Computed values

With HSE06-D3//r2SCAN+rVV10, we obtain for GaCl3 on hydroxylated α-cristobalite SiO2(101) with 4.9 Q3 silanols per nm² (intact molecule, surface coverage 0.61 nm^-2) (remark: the same calculation in r2SCAN+rVV10 missed its lab check; counts from the monomer, though the vapour can be largely dimers) an adsorption energy, negative when adsorption is favourable of -1.33 eV. With HSE06-D3//r2SCAN+rVV10, we obtain for InMe3 adsorbed on Si(100)-(2×1), with one H on each dimer atom (intact molecule, surface coverage 0.85 nm^-2) (remark: not checked against measurements; at best metastable, as a reacted form is lower in r2SCAN+rVV10) an adsorption energy, negative when adsorption is favourable of -0.63 eV.